r2SCAN gives monoclinic GdZrO4 [No. 14] a calculated minimum vertical gap between the valence and conduction bands of 3.78 eV.
r2SCAN+U, by a search for non-collinear orders gives FeOF [P63/mmc] a M_tot (noncollinear) of 0.00 μB per formula unit.
r2SCAN+rVV10 gives orthorhombic Cs2CaTe2 [No. 72] an average volume per atom of 49.1 Å³ per atom.
r2SCAN predicts that BaGeIrO6 [P312] has a stabilisation energy of the lowest-energy order found (collinear or non-collinear) with respect to the candidate's own magnetic order of 5.6 meV per magnetic atom, an energy gain of noncollinear order at fixed geometry of 4.5 meV per magnetic atom, an angle between the closest noncollinear magnetic moments of 120 deg, an E(lowest collinear) − E(noncollinear) of 4.3 meV per magnetic atom, a noncoplanar energy gain ΔE vs. the lowest collinear or coplanar spin arrangement of 0.0 meV per magnetic atom and a net magnetization μ₀M with unconstrained spin directions of 0.00 T.
r2SCAN predicts that orthorhombic Sr3VSb3 [No. 64] has a ρ_calc of 4.52 g/cc, an energy relative to the most stable decomposition products of 82 meV per atom, a cohesion energy of 3.48 eV atom⁻¹ and a DOS at EF of 0.29 per eV per atom.
r2SCAN gives cubic Ti3Mn3C [No. 227] (non-spin-polarized) an average volume per atom of 12.2 Å³ per atom.
r2SCAN+rVV10 predicts that YZn3GaBi4 [P3m1] has a ΔHf of -0.12 eV atom⁻¹.
r2SCAN predicts that triclinic Li2MoTe3 [No. 2] has a ρ_calc of 4.94 g/cc, an energy relative to the most stable decomposition products of 64 meV per atom, a cohesion energy of 3.28 eV atom⁻¹ and a DOS at EF of 0.10 per eV per atom.
r2SCAN+U predicts that triclinic ZnV7O12 [No. 1] (remark: the magnetic order is undecided) has a max. atomic moment of 1.54 μB, a spontaneous magnetization of 0.77 T and a ferromagnetic stabilization energy relative to the lowest competing magnetic order of 0.0 meV per magnetic atom.
r2SCAN gives the (101) surface plane of tetragonal Co3NiPt4 [No. 123] a work function of 4.59 eV.
r2SCAN+rVV10 gives Ir2WTe6 [P-1] a ρ_calc of 9.42 g/cc, an energy relative to the most stable decomposition products of 35 meV per atom, a cohesion energy of 4.52 eV atom⁻¹ and a DOS at EF of 0.12 per eV per atom.
r2SCAN gives monoclinic InAlSe2S [No. 9] an average volume per atom of 26.6 Å³ per atom.